{"compound": "MnB2O4", "space_group": "I-4, #82", "method": "r2SCAN meta-GGA", "energy of formation [eV/atom]": -2.39}
{"compound": "Ti2VCl6", "space_group": "C2/m", "method": "r²SCAN+U+rVV10", "energy of formation [eV/atom]": -1.79}
{"compound": "rhombohedral perovskite CsGeBr3", "method": "vdW-DF-cx", "energy of formation [eV/atom]": -1.16}
{"compound": "CrTiV2O6", "space_group": "R3", "method": "r²SCAN+rVV10", "energy of formation [eV/atom]": -2.81}